Simulation summary

formula, space group, system, functional, result
TaNO, C2/m, -3% strain applied along the [001] axis, DFT (r2SCAN), "elastic strain energy 11.27 meV/atom; uniaxial stress (+ tensile, − compressive) -8.612 GPa"
K2SnHfSe4, P2/m, [100]–[010] shear strain: +3.38%, SOGGA, elastic strain energy 3.036 meV/atom; shear component of the stress tensor 1.064 GPa
GaAl2N3, P3m1, +2% biaxial strain in the (0001) plane, DFT (PBEsol), elastic strain energy 11.78 meV/atom; half-trace of the in-plane stress tensor (compression negative) 8.802 GPa
AlBN2, P-4m2, -1% biaxial strain in the (001) plane, PET-OMAD-S (machine-learned potential), elastic strain energy 2.624 meV/atom; half-trace of the in-plane stress tensor (compression negative) -5.294 GPa
hexagonal diamond Si, P6_3/mmc, "(11-20) biaxial strain, ε_∥ = +2%, ε_⊥ = 0", spline MEAM (force field), elastic strain energy 13.00 meV/atom; half-trace of the in-plane stress tensor (compression negative) 4.962 GPa
wolframite-type ScTaO4, -, -2% strain applied along the [010] axis, vdW-DF-cx, "elastic strain energy 2.181 meV/atom; uniaxial stress (+ tensile, − compressive) -3.019 GPa"
InNbO4, Pnc2, (001) in-plane biaxial strain of +2.4%, rMS-RPBEl, elastic strain energy 11.10 meV/atom; half-trace of the in-plane stress tensor (compression negative) 6.376 GPa
LiCdInSe3, Cm, "(001) biaxial strain, ε_∥ = +2.4%, ε_⊥ = 0", DFT (PBEsol), elastic strain energy 7.766 meV/atom; half-trace of the in-plane stress tensor (compression negative) 1.861 GPa
HfSn2Se6, R-3, +1.2% strain applied along the [11-20] axis, BEEF-vdW, "elastic strain energy 0.916 meV/atom; uniaxial stress (+ tensile, − compressive) 0.820 GPa"
NaLiCdO2, P3m1, "(11-20) biaxial strain, ε_∥ = +3%, ε_⊥ = 0", r2SCAN+D4, elastic strain energy 10.54 meV/atom; half-trace of the in-plane stress tensor (compression negative) 4.292 GPa
chalcopyrite CdSiAs2, I-42d, [110]–[001] shear strain: +4.5%, DFT (r2SCAN), elastic strain energy 7.188 meV/atom; shear component of the stress tensor 2.133 GPa
zinc-blende MgSe, -, (111) in-plane biaxial strain of +0.75%, PBEsol+D3(BJ), elastic strain energy 0.629 meV/atom; half-trace of the in-plane stress tensor (compression negative) 0.620 GPa